r2SCAN+rVV10 gives Sn6SeS5 in C2/m an average Sn Bader charge of 1.03 e, an average Se Bader charge of -0.92 e and an average S Bader charge of -1.05 e.
r2SCAN+rVV10 predicts that Sn$_{5}$AsSe$_{4}$ in I4/m has an average Sn Bader charge of 0.88 e, an average As Bader charge of -0.84 e and an average Se Bader charge of -0.89 e.
r2SCAN meta-GGA predicts that AlGa$_{2}$Rh$_{2}$NiHf$_{3}$ in Amm2 has an average Hf Bader charge of 1.64 e, an average Ni Bader charge of -1.59 e, an average Rh Bader charge of -2.03 e, an average Ga Bader charge of -0.27 e and an average Al Bader charge of 1.28 e.
r2SCAN meta-GGA gives Ca2Au3Ga4Bi in P-4m2 an average Ca Bader charge of 1.45 e, an average Au Bader charge of -1.22 e, an average Ga Bader charge of 0.21 e and an average Bi Bader charge of -0.08 e.
r2SCAN meta-GGA predicts that Ga$_{2}$Nb$_{2}$Hf in P4/mbm has an average Hf Bader charge of 1.11 e, an average Nb Bader charge of 0.55 e and an average Ga Bader charge of -1.10 e.
r2SCAN+rVV10 predicts that C$_{24}$H$_{24}$O$_{18}$Yb$_{2}$ in P$\bar{1}$ has an average Yb Bader charge of 2.30 e, an average H Bader charge of 0.36 e, an average C Bader charge of 0.41 e and an average O Bader charge of -1.28 e.
r2SCAN meta-GGA predicts that HgPa$_{3}$ in P4/mmm has an average Pa Bader charge of 0.35 e and an average Hg Bader charge of -1.06 e.
r2SCAN meta-GGA predicts that K3TlLa2O6 in C2/m has an average K Bader charge of 0.81 e, an average Tl Bader charge of 1.43 e, an average La Bader charge of 2.07 e and an average O Bader charge of -1.34 e.
r2SCAN meta-GGA gives AlNi$_{3}$Mn$_{2}$ in P$\bar{3}$m1 an average Mn Bader charge of 0.58 e, an average Ni Bader charge of -0.97 e and an average Al Bader charge of 1.73 e.
r2SCAN meta-GGA predicts that Zn$_{2}$Mg$_{2}$RbP$_{3}$ in R$\bar{3}$m has an average Rb Bader charge of 0.77 e, an average Mg Bader charge of 1.62 e, an average Zn Bader charge of 0.56 e and an average P Bader charge of -1.71 e.
r2SCAN+rVV10 predicts that C18H20N4NiO6 in P-1 has an average N Bader charge of -1.33 e, an average H Bader charge of 0.23 e, an average Ni Bader charge of 1.33 e, an average C Bader charge of 0.39 e and an average O Bader charge of -1.26 e.
r2SCAN meta-GGA predicts that Al$_{5}$Ag$_{12}$Ba$_{2}$ in R$\bar{3}$m has an average Ba Bader charge of 1.27 e, an average Ag Bader charge of -0.54 e and an average Al Bader charge of 0.80 e.